Computed values

A C atom (bonded to 3 Si at 1.85 to 1.86 Å; 2.2 Å from the defect's centre; 2.2 Å into the 4H-SiC from the interface) at a Si vacancy with added 2 H (charge 0; 2.1 Å into the 4H-SiC from the interface) in a stack of heterostructure of SiO2 on 4H-SiC with (11-20) substrate orientation was studied in hybrid DFT (HSE06) (remark: one small model of the interface), where its intrinsic-atomic-orbital (IAO) charge of C (ground state) equals -0.87 e.